First-principles data

When the (01-12) surface of S in R-3 is calculated with r2SCAN+rVV10, the surface energy is 0.16 J/m2.

When tetragonal Be2GeSiP4 (123) in I-4 is calculated with r2SCAN (remark: may be polar), the surface energy is 1.34 J/m2.

When orthorhombic barium yttrium indium selenide Ba2YInSe5 in Cmc2_1 is calculated with r2SCAN+rVV10, the modulus of elasticity in shear is 23 GPa and the elastic modulus is 58 GPa.

When cubic intermetallic Li2PdGa in F-43m is calculated with r2SCAN, with independent particles, the film k at 193 nm is 1.46 and the real part of the film's complex refractive index at 193 nm is 1.06.

When ThCr2Si2-type ScCo2Si2 is calculated with r2SCAN, the λ⟨ω²⟩ (r2SCAN, with any SOC correction) is 210 meV² and the r2SCAN logarithmically averaged phonon energy ħω_log, with the spin-orbit coupling correction if any is 26.9 meV.

When cubic ordered GaSb0.75As0.25 in P-43m is calculated with r2SCAN with spin-orbit coupling, the r²SCAN bandgap Eg with SOC is 0.00 eV.

We ran HSE06 on monoclinic Mg2Sn2AsP3 in C2 and found that its theoretical direct gap Eg^dir is 1.92 eV.

We ran r2SCAN on Ca2Mg(BO3)2 in C2/m and found that its theoretical energy gap is 5.06 eV.

When monoclinic ordered Ga0.75Al0.25N in Pm is calculated with r2SCAN, the ion-clamped dielectric constant (r²SCAN) is 5.07.

When tetragonal intermetallic CaHg2Bi in I4/mmm is calculated with r2SCAN, from the optical spectrum, the ωp,intra is 5.44 eV.

We ran phonons alone in r2SCAN, at 300 K on Y3GeSe2 in Immm and found that its electronic mean free path ℓ at T = 300 K from r²SCAN, with any spin–orbit coupling correction included is 11.6 nm and its phonon contribution to the electrical resistivity at 300 K is 20.01 μΩ cm.

We ran r2SCAN on monoclinic tantalum niobium carbide Ta3NbC in C2/m and found that its modulus of elasticity in shear is 83 GPa and its elastic modulus is 221 GPa.

We ran OFR2 on tetragonal intermetallic Fe8Ga in I4/mmm and found that its theoretical energy gap is 0.00 eV.

When orthorhombic yttrium hafnium oxide Y2HfO5 in Cmcm is calculated with r2SCAN+rVV10, the modulus of elasticity in shear is 50 GPa and the elastic modulus is 135 GPa.

When AcIr3Zn2 in P6/mmm is calculated with r2SCAN, the mass density is 14.47 g/cm^3, the energy above the convex hull of competing phases is -7 meV atom⁻¹, the cohesive energy (E_coh) is 5.14 eV atom⁻¹ and the DOS at EF is 0.58 per eV per atom.

We ran r2SCAN on monoclinic Rb2SiS3 in C2/m and found that its formation energy from the elements is -1.31 eV atom⁻¹.